First-principles data

Compound; Space group; System; Method; Remark; Surface energy [J/m2]
NaLaAg2Zn2; Cm; (010) surface, 7.0 Å film; PBE; doubtful: it includes the strain energy of another functional's geometry; 0.94
RhNiAs; P4/nmm; (100) surface, 8.9 Å film; r2SCAN; doubtful: it includes the strain energy of another functional's geometry; 1.65
CoNi2Cu2; I4/mmm; (110) surface, 5.2 Å film; EAM (force field); -; 1.76
PtPd5Si3; Amm2; (010) surface, 22.4 Å film; PW91; doubtful: it includes the strain energy of another functional's geometry; 1.48
YSc₃InN₅; #107; (1 1 0)-oriented surface, 9.2 Å slab; r2SCAN; -; 1.09
β-Cu2HgI4; I-42m; (101) surface, 5.6 Å film; PET-OMat-S+D3(BJ) (machine-learned potential); -; 0.26
GaAlN₂; #8; (0 1 0)-oriented surface, 4.7 Å slab; MACE-MPA-0+D3(BJ) (machine-learned potential); -; 2.33
FeCoNi; #44; (0 1 0)-oriented surface, 8.8 Å slab; PBEsol; -; 2.80
Ta₂WMo₂; #69; (0 1 0)-oriented surface, 9.1 Å slab; EAM (force field); -; 2.19
TaP; #109; (1 1 0)-oriented surface, 3.5 Å slab; PBE; doubtful: it includes the strain energy of another functional's geometry; 2.18
In₃PAs₂; #156; (11-20)-oriented surface, 6.4 Å slab; PBEsol; -; 0.62
TiSiC2; R3m; (11-20) surface, 8.0 Å film; PBE; -; 1.91
Co₃Pd; #44; (1 0 0)-oriented surface, 7.7 Å slab; PBEsol; -; 2.48
SbBN₂; #160; (11-20)-oriented surface, 8.6 Å slab; PBE+D3; doubtful: it includes the strain energy of another functional's geometry; -2.93
Zr₂CSe; #166; (11-20)-oriented surface, 5.2 Å slab; PBE; doubtful: it includes the strain energy of another functional's geometry; 1.75
PtNiSi₂; #26; (0 1 0)-oriented surface, 11.7 Å slab; PET-OMat-S (machine-learned potential); -; 1.84
MgZnO₂; #166; (11-20)-oriented surface, 4.6 Å slab; PET-OMat-S (machine-learned potential); -; 1.79
rock-salt BaS; -; (1 1 0)-oriented surface, 9.1 Å slab; PET-MAD-S 1.6 (machine-learned potential); -; 0.72
Ge₂BiSbTe₅; #8; (0 1 0)-oriented surface, 12.3 Å slab; LDA; doubtful: it includes the strain energy of another functional's geometry; 0.27
CoCu; #166; (11-20)-oriented surface, 8.6 Å slab; PET-OMat-S (machine-learned potential); -; 2.01
Ni₂B; #140; (1 0 1)-oriented surface, 4.8 Å slab; PBEsol; -; 2.62
AlNb₂; #194; (11-20)-oriented surface, 4.6 Å slab; SevenNet-0 (machine-learned potential); -; 1.90
Pt₂GeSi; #11; (0 1 0)-oriented surface, 7.4 Å slab; PBE; -; 1.22
Ga2AsSb; P3m1; (11-20) surface, 10.6 Å film; r2SCAN; -; 0.47
AgCu₂Cl₃; #119; (1 0 0)-oriented surface, 5.7 Å slab; PBEsol; -; 0.03
LaPd₂Sb₂; #129; (1 0 0)-oriented surface, 4.7 Å slab; PET-MAD-S 1.6 (machine-learned potential); -; 0.68
Hf2N2O; C2/m; (100) surface, 17.8 Å film; optB88-vdW; doubtful: it includes the strain energy of another functional's geometry; 1.97
Ir₂Co₃; #71; (0 0 1)-oriented surface, 6.5 Å slab; CHGNet 0.3.0 (machine-learned potential); -; 2.20
Cs₂ZrPAs; #71; (0 1 0)-oriented surface, 5.3 Å slab; PBE; -; 0.20
Cu₂NI; #5; (1 0 0)-oriented surface, 9.3 Å slab; PET-OMat-S (machine-learned potential); -; 0.24
FeCu4Al5; C2/m; (010) surface, 4.0 Å film; PBEsol; -; 1.58
Al₂PAs; #31; (1 1 0)-oriented surface, 6.8 Å slab; PET-OMat-S (machine-learned potential); -; 0.68